double perovskite Ba2ScTaO6 / PBEsol / static dielectric constant ε0 43.2